First-principles data

1. ZnO, Sb on the Zn site, charge +2, spin 1/2, about C3v symmetry, nucleus: Zn with 4 O at 1.96 to 2.05 Å, 5.16 Å from the atom with the most spin: HSE06 (remark: this charge is never the stable one) quadrupole coupling eQVzz/h of ⁶⁷Zn 12.7 MHz, field-gradient asymmetry η 0.00, net spin on the atom (in its Voronoi cell) 0.002 electrons, net s spin on the atom (in its PAW sphere) 0.001 electrons, net p spin on the atom (in its PAW sphere) 0.001 electrons